When MgAlSe2I (P2/m) (+1.8% shear strain between [001] and [010]) is calculated with DFT (PBEsol), the static k value is 15.8. We ran DFT (PBE) on Cs2SiF6 (Fm-3m) (on the lattice of Rb2SiF6) and found that its static k value is 4.5. Experimentally, ZrO2 (phase not stated) has a static permittivity of 25 (approximate value). We ran DFT (PBEsol) on anatase-type ZrO2 and found that its static k value is 15.5. When ScYAlN3 (P3m1) is calculated with DFT (PBEsol), the static k value is 12.9. We ran DFT (PBE) on SnGe2Si3N8 (Pm) (-2.4% biaxial strain in the (010) plane) and found that its static k value is 10.9. When LiGaMo2O8 (P-1) (-2.4% biaxial strain in the (010) plane) is calculated with r2SCAN meta-GGA, the static k value is 10.0. When MgCaCl4 (P2/m) is calculated with PBE+D3(BJ), the static k value is 5.7. We ran DFT (PBE) on BaSrCl4 (P4/mmm) and found that its static k value is 8.7.